Calculated properties

| Formula | Symmetry | Theory | ΔHf [eV per atom] |
|---|---|---|---|
| BaSr2Hg4 | Immm, #71 | hybrid DFT (HSE06) | -0.54 |